At the HSE06 level, Mg on Si's site next to O on N's site in beta-Si3N4 (P63/m) (charge 0, spin 1/2, on the N site with 3 Si at a mean 1.74 Å, about C1 symmetry, nucleus: N with 3 Si at 1.74 to 1.76 Å, 2.79 Å from the atom with the most spin) shows a site-projected net spin of p character (PAW sphere) of 0.058 electrons.
At the HSE06 level, the (As(Si)–V(O)) defect complex in α-quartz silica (#154) (charge 0, spin 1/2, about C1 symmetry, nucleus: O with 1 Si at 1.62 Å and 1 As at 1.78 Å, 3.91 Å from the atom with the most spin) shows a site-projected net spin of p character (PAW sphere) of 0.008 electrons.
According to HSE06, Cu(Al) in α-alumina (charge -1, spin 1/2, about C1 symmetry, nucleus: O with 3 Al at 1.80 to 1.91 Å and 1 Cu at 2.16 Å, 2.16 Å from the atom with the most spin) has a site-projected net spin of p character (PAW sphere) of 0.016 electrons.
According to HSE06, the (Li(Zn)–N(O)) defect complex in IGZO (#10) (Ga and Zn ordered in rows, charge +1, spin 1/2, on the O site with 2 Ga and 2 Zn at a mean 2.03 Å, about C1 symmetry, nucleus: O with 1 N at 1.35 Å and 1 In at 2.16 Å, 1.35 Å from the atom with the most spin) (remark: this charge is never the stable one) has a site-projected net spin of p character (PAW sphere) of 0.296 electrons.
At the HSE06 level, Cu(Si) in sinoite (disilicon dinitride oxide) (charge +1, spin 2, about C1 symmetry, nucleus: N with 2 Si at 1.74 to 1.75 Å and 1 Cu at 1.97 Å, 1.97 Å from the atom with the most spin) shows a site-projected net spin of p character (PAW sphere) of 0.578 electrons.
According to HSE06, the (Al(Ti)–V(O)) defect complex in anatase (titanium dioxide) (charge +2, spin 1/2, about C1 symmetry, nucleus: O with 3 Ti at 1.92 to 2.00 Å, 2.73 Å from the atom with the most spin) (remark: the defect's images may have set the spin's place) has a site-projected net spin of p character (PAW sphere) of 0.030 electrons.
According to HSE06, Al(i) in wurtzite aluminum nitride (#186) (charge 0, spin 1/2, about Cs symmetry, nucleus: N with 4 Al at 1.87 to 1.89 Å, 1.89 Å from the atom with the most spin) has a site-projected net spin of p character (PAW sphere) of 0.024 electrons.
According to HSE06, La(Zr) in ordered Hf0.5Zr0.5O2 (#7) (polar orthorhombic phase, Hf and Zr in alternate (001) planes, charge +2, spin 3/2, about C1 symmetry, nucleus: O with 2 Hf at 2.09 to 2.32 Å, 1 Zr at 2.26 Å and 1 O at 2.29 Å, 2.81 Å from the atom with the most spin) (remark: a lower, rearranged state exists; the ground state is unsure; the defect's images may have set the spin's place) has a site-projected net spin of p character (PAW sphere) of 0.485 electrons.
At the HSE06 level, the (N(O)–V(Ga)) defect complex in beta-gallium oxide (charge +3, spin 1/2, on the Ga site with 4 O at a mean 1.84 Å and the O site with 3 Ga at a mean 1.91 Å, about Cs symmetry, nucleus: N with 3 O at 1.32 to 1.33 Å, part of the defect and with the most spin) shows a site-projected net spin of p character (PAW sphere) of 0.349 electrons.
At the HSE06 level, the (C(O)–V(O)) defect complex in monoclinic hafnium oxide (charge -1, spin 1/2, on the O site with 4 Hf at a mean 2.20 Å and the O site with 3 Hf at a mean 2.08 Å, about C1 symmetry, nucleus: O with 4 Hf at 2.10 to 2.26 Å, 2.1 Å from the atom with the most spin) shows a site-projected net spin of p character (PAW sphere) of 0.006 electrons.
At the HSE06 level, the (C(O)–H(i)) defect complex in monoclinic zirconia (#14) (charge 0, spin 1/2, on the O site with 3 Zr at a mean 2.09 Å, about C1 symmetry, nucleus: O with 4 Zr at 2.16 to 2.27 Å, 2.88 Å from the atom with the most spin) (remark: this charge is never the stable one) shows a site-projected net spin of p character (PAW sphere) of 0.019 electrons.
At the HSE06 level, V(Zr) in zircon-type ZrSiO4 (charge +1, spin 1/2, about C1 symmetry, nucleus: O with 1 Si at 1.70 Å and 1 Zr at 2.38 Å, with the most spin) (remark: the state is in doubt) shows a site-projected net spin of p character (PAW sphere) of 0.701 electrons.
According to HSE06, Mn(Ga) in wurtzite gallium nitride (charge -1, spin 5/2, about C3v symmetry, nucleus: N with 3 Ga at 1.90 to 1.91 Å and 1 Mn at 2.08 Å, 2.08 Å from the atom with the most spin) has a site-projected net spin of p character (PAW sphere) of 0.014 electrons.
At the HSE06 level, the (V(O)–V(O)) defect complex in zincite (zinc oxide) (charge +1, spin 1/2, about C1 symmetry, nucleus: O with 4 Zn at 1.94 to 1.99 Å, 1.94 Å from the atom with the most spin, mean of 2 alike) (remark: this charge is never the stable one) shows a site-projected net spin of p character (PAW sphere) of 0.019 electrons.
According to HSE06, B(Si) in zircon-type hafnium silicate (charge +1, spin 1, about C2v symmetry, nucleus: O with 1 B at 1.55 Å and 2 Hf at 2.32 to 2.46 Å, with the most spin, mean of 2 alike) (remark: a lower, rearranged state exists) has a site-projected net spin of p character (PAW sphere) of 0.681 electrons.
At the HSE06 level, the (V(B)–H(i)) defect complex in h-boron nitride (#194) (at the measured lattice, charge 0, spin 1, about C2v symmetry, nucleus: N with 1 H at 1.02 Å and 2 B at 1.42 Å, 2.76 Å from the atom with the most spin) shows a site-projected net spin of p character (PAW sphere) of 0.057 electrons.
At the HSE06 level, the (Si(In)–O(i)) defect complex in cubic indium oxide (charge 0, spin 1/2, on the In site with 6 O at a mean 2.19 Å, about C1 symmetry, nucleus: O with 4 In at 2.14 to 2.28 Å, 2.6 Å from the atom with the most spin) (remark: this charge is never the stable one) shows a site-projected net spin of p character (PAW sphere) of 0.024 electrons.